HSE06 on r2SCAN geometries predicts that a Zn atom (bonded to 4 O; 2.46 Å from the defect) at interstitial H (charge +1; as a hydroxyl; nearest metals Zn at 2.3 Å, Zn at 2.5 Å, Zn at 2.5 Å, Zn at 2.5 Å and In at 2.6 Å) in amorphous In-Zn oxide (In:Zn = 1:3) (remark: such values missed their lab check; a learned potential made the glass) has a ⁶⁷Zn C_Q of 51.5 MHz.

LAK on r2SCAN geometries predicts that a Zn atom (neighbours O at 1.95, 1.98 and 2.02 Å; H at 1.75 Å; nearest metal Zn at 3.11 Å; 1.75 Å from the defect) at interstitial H (charge -1; as H on metal; nearest metals Zn at 1.7 Å, In at 1.9 Å, Zn at 2.9 Å, Zn at 3.4 Å and Ga at 3.5 Å) in amorphous phase of In-Ga-Zn-O with 2:1:3 cation stoichiometry (remark: such values missed their lab check; a learned potential made the glass; usually not the lowest form at this charge; includes a lasting rearrangement of the glass) has a ⁶⁷Zn C_Q of 14.4 MHz and a η_Q of 0.74.

HSE06 on r2SCAN geometries predicts that a Zn atom (bonded to 4 O at 1.92 to 2.06 Å) in amorphous Ga-Zn oxide (Ga:Zn = 1:5) (defect-free, quenched sample 7) (remark: such values missed their lab check; a learned potential made the glass) has a ⁶⁷Zn C_Q of -13.1 MHz.

LAK on r2SCAN geometries gives a Zn atom (bonded to 4 O and 1 H; to 4 O without the defect; 1.30 Å from the defect) at an O vacancy holding one H (charge -1; as H on metal; the missing O was bonded to 1 Ga and 2 Zn; nearest metals Zn at 1.3 Å, Zn at 2.0 Å, Ga at 2.7 Å, Ga at 3.2 Å and Ga at 3.4 Å) in amorphous Ga-Zn mixed oxide with a molar Ga-to-Zn ratio of 1:2 (remark: such values missed their lab check; a learned potential made the glass; metals trap two of the electrons, and in HSE06 such forms are almost never as stable as charge +1) a ⁶⁷Zn C_Q of -8.5 MHz.

HSE06 on r2SCAN geometries predicts that a Zn atom (bonded to 4 O; 3.83 Å from the defect) at interstitial H (charge +1; as a hydroxyl; nearest metals In at 2.6 Å, In at 2.7 Å, In at 2.8 Å, Zn at 3.0 Å and In at 3.1 Å) in amorphous In-Zn mixed oxide with a molar In-to-Zn ratio of 1:1 (remark: such values missed their lab check; a learned potential made the glass) has a ⁶⁷Zn C_Q of -27.3 MHz.

LAK on r2SCAN geometries gives a Zn atom (bonded to 4 O; 3.19 Å from the defect) at an O vacancy with one H 2.3 Å away (charge -1; as H on metal; the missing O was bonded to 1 In and 2 Ga; the metals nearest to the vacant site are Ga at 1.7 Å, In at 1.7 Å, Ga at 2.2 Å, Zn at 3.2 Å and In at 3.2 Å) in amorphous In-Ga-Zn oxide (In:Ga:Zn = 2:1:1) (remark: such values missed their lab check; a learned potential made the glass; it may ionize in a larger cell; metals trap two of the electrons, and in HSE06 such forms are almost never as stable as charge +1; the sign means little, as η is near 1) a ⁶⁷Zn C_Q of -26.3 MHz.

r²SCAN gives a Zn atom (bonded to 4 O; 3.82 Å from the defect) at an O vacancy (charge 0; the missing O was bonded to 1 Ga and 2 Zn; nearest metals Zn at 1.3 Å, Ga at 1.6 Å, Ga at 2.8 Å, Zn at 2.9 Å and Zn at 3.4 Å) in amorphous phase of In-Ga-Zn-O with 1:3:6 cation stoichiometry (remark: such values missed their lab check; a learned potential made the glass) a ⁶⁷Zn C_Q of -19.3 MHz and a η_Q of 0.32.

LAK on r2SCAN geometries predicts that a Zn atom (bonded to 5 O; 3.46 Å from the defect) at interstitial H (charge -1; as H on metal; nearest metals Ga at 1.6 Å, Zn at 2.3 Å, Zn at 2.4 Å, Ga at 2.7 Å and Zn at 3.1 Å) in amorphous In-Ga-Zn oxide (In:Ga:Zn = 1:3:2) (remark: such values missed their lab check; a learned potential made the glass; usually not the lowest form at this charge) has a ⁶⁷Zn C_Q of -19.1 MHz.

r²SCAN gives a Zn atom (bonded to 4 O; 2.35 Å from the defect) at interstitial H (charge -1; as a hydroxyl; nearest metals Zn at 2.3 Å, Zn at 2.5 Å, Zn at 2.5 Å, Zn at 2.6 Å and Ga at 2.9 Å) in amorphous In-Ga-Zn oxide (In:Ga:Zn = 1:1:4) (remark: such values missed their lab check; a learned potential made the glass; it may ionize in a larger cell; metals trap two of the electrons, and in HSE06 such forms are almost never as stable as charge +1; includes a lasting rearrangement of the glass) a ⁶⁷Zn C_Q of -26.1 MHz and a η_Q of 0.67.

LAK on r2SCAN geometries gives a Zn atom (bonded to 4 O; 3.06 Å from the defect) at an O vacancy holding one H (charge +1; as H on metal; the missing O was bonded to 3 In; nearest metals In at 2.1 Å, In at 2.3 Å, In at 2.4 Å, Zn at 3.1 Å and In at 3.8 Å) in amorphous In-Zn mixed oxide with a molar In-to-Zn ratio of 5:1 (remark: such values missed their lab check; a learned potential made the glass) a ⁶⁷Zn C_Q of -20.8 MHz.

HSE06 on r2SCAN geometries gives a Zn atom (bonded to 4 O at 1.94 to 2.08 Å) in amorphous In-Zn mixed oxide with a molar In-to-Zn ratio of 1:2 (defect-free, melt-quenched sample 5) (remark: such values missed their lab check; a learned potential made the glass) a ⁶⁷Zn C_Q of 21.1 MHz.

LAK on r2SCAN geometries predicts that a Zn atom (bonded to 4 O; 2.31 Å from the defect) at an O vacancy holding one H (charge +1; as H on metal; the missing O was bonded to 4 Zn; nearest metals Zn at 1.9 Å, Zn at 2.0 Å, Zn at 2.2 Å, Zn at 2.3 Å and Zn at 2.7 Å) in amorphous In-Zn mixed oxide with a molar In-to-Zn ratio of 1:5 (remark: such values missed their lab check; a learned potential made the glass; the sign means little, as η is near 1) has a ⁶⁷Zn C_Q of -27.6 MHz.